Computed values

We ran r²SCAN+U on the manganese oxide MnO (P6_3/mmc) and found that its largest altermagnetic splitting is 0.25 eV, its mean altermagnetic splitting is 0.024 eV and its lead of the best altermagnetic order over the best other is 0.2 meV per magnetic atom.